Si, Ge–Cu complex (Ge_Si–Cu_i), charge 0, spin 1/2, about C2v symmetry, nucleus: Si with 3 Si at 2.35 to 2.38 Å, 1 Ge at 2.44 Å and 1 Cu at 2.45 Å, 2.45 Å from the atom with the most spin, mean of 2 alike
functional: r2SCAN on HSE06 geometries
remark: probably depends on the cell's size; the isotropic part lacks core polarization
Fermi-contact hyperfine coupling a for silicon-29: -23.9 MHz
silicon-29 dipolar hyperfine coupling constant (A∥ − A_iso)/2: 0.41 MHz

3C-SiC [F-43m], P on Si's site next to a vacancy of C, 3C polytype, charge 0, spin 1/2, about Cs symmetry, nucleus: Si with 4 C at 1.87 to 1.89 Å, 3.03 Å from the atom with the most spin
functional: PBEsol on HSE06 geometries
remark: another electronic state than HSE06's; the isotropic part lacks core polarization
Fermi-contact hyperfine coupling a for silicon-29: -5.64 MHz
silicon-29 dipolar hyperfine coupling constant (A∥ − A_iso)/2: -1.66 MHz